compound	space group	system	theory	remark	¹⁷O A-tensor eigenvalue of smallest magnitude [MHz]	¹⁷O principal hyperfine coupling constant (middle by magnitude) [MHz]	oxygen-17 hyperfine interaction tensor eigenvalue farthest from zero [MHz]	core spin-polarisation contribution to A_iso(¹⁷O) [MHz]
alpha-Al2O3	-	defect pair of Ca substituting for Al and Si substituting for Al, charge -1, spin 1/2, about C1 symmetry, nucleus: O with 3 Al at 1.79 to 1.93 Å, 2.29 Å from the atom with the most spin	HSE06 hybrid DFT	this charge is never the stable one	-111	-111	-157	10.7
monoclinic HfO2	#14	defect pair of Al substituting for Hf and S substituting for O, charge 0, spin 1/2, on the O site with 3 Hf at a mean 2.08 Å, about C1 symmetry, nucleus: O with 1 Al at 2.09 Å, 2 Hf at 2.10 to 2.11 Å and 1 S at 2.28 Å, 2.28 Å from the atom with the most spin	HSE06 hybrid DFT	this charge is never the stable one	-18.7	-19.5	-189	48.8
monoclinic ZrO2	#14	defect pair of Cl substituting for O and the O self-interstitial, charge -2, spin 1/2, on the O site with 3 Zr at a mean 2.09 Å, about C1 symmetry, nucleus: O with 3 Zr at 2.10 to 2.19 Å and 1 O at 2.37 Å, part of the defect, 3.4 Å from the atom with the most spin	HSE06 hybrid DFT	-	-2.35	-2.47	-5.04	0.50